Computed values

[r²SCAN+rVV10] tetragonal SrBe2N2 (I4/mcm, tetragonal): effective hole mass m_h* along the direction of largest mass = 13.04 m_e, vertical energy spacing from the valence band edge to the next band below = 0.48 eV, smallest vertical gap to the next band up among states near the conduction band edge = 1.14 eV, smallest energy separation to the next band among states near the valence band maximum = 0.08 eV, energy of the lowest opposite-spin conduction state above the conduction band minimum = 0.00 eV, energy separation between the VBM and the opposite-spin valence band edge = 0.00 eV
[r²SCAN+rVV10] orthorhombic Sr2YH7 (Imm2, orthorhombic): effective hole mass m_h* along the direction of largest mass = 0.36 m_e, vertical energy spacing from the valence band edge to the next band below = 1.99 eV, smallest vertical gap to the next band up among states near the conduction band edge = 1.80 eV, smallest energy separation to the next band among states near the valence band maximum = 1.85 eV
[r²SCAN] monoclinic Ba2ThMn2As4 (C2/m, monoclinic): effective hole mass m_h* along the direction of largest mass = 2.18 m_e, vertical energy spacing from the valence band edge to the next band below = 0.64 eV, smallest vertical gap to the next band up among states near the conduction band edge = 0.75 eV, smallest energy separation to the next band among states near the valence band maximum = 0.06 eV
[r²SCAN] rhombohedral Lu3InGe4O14 (R-3m, rhombohedral): effective hole mass m_h* along the direction of largest mass = 2.49 m_e, vertical energy spacing from the valence band edge to the next band below = 0.19 eV, smallest vertical gap to the next band up among states near the conduction band edge = 1.55 eV, smallest energy separation to the next band among states near the valence band maximum = 0.03 eV, energy of the lowest opposite-spin conduction state above the conduction band minimum = 0.00 eV, energy separation between the VBM and the opposite-spin valence band edge = 0.00 eV
[r²SCAN+rVV10] RbMn2PSe (I4mm) (remark: or more): effective hole mass m_h* along the direction of largest mass = 50 m_e
[r²SCAN] rhombohedral ordered MnSe0.5S0.5 (R-3m, rhombohedral): effective hole mass m_h* along the direction of largest mass = 0.79 m_e, vertical energy spacing from the valence band edge to the next band below = 0.00 eV, smallest vertical gap to the next band up among states near the conduction band edge = 0.60 eV, smallest energy separation to the next band among states near the valence band maximum = 0.00 eV
[r²SCAN] tetragonal La3Si6N11 (P4bm, tetragonal): effective hole mass m_h* along the direction of largest mass = 1.98 m_e, vertical energy spacing from the valence band edge to the next band below = 0.22 eV, smallest vertical gap to the next band up among states near the conduction band edge = 0.00 eV, smallest energy separation to the next band among states near the valence band maximum = 0.12 eV, energy of the lowest opposite-spin conduction state above the conduction band minimum = 0.00 eV, energy separation between the VBM and the opposite-spin valence band edge = 0.00 eV
[r²SCAN+rVV10] IrSBr (Pmmn): effective hole mass m_h* along the direction of largest mass = 1.30 m_e, vertical energy spacing from the valence band edge to the next band below = 0.99 eV, smallest vertical gap to the next band up among states near the conduction band edge = 0.00 eV, smallest energy separation to the next band among states near the valence band maximum = 0.78 eV, mean conduction-band effective mass parallel to the layers = 0.14 m_e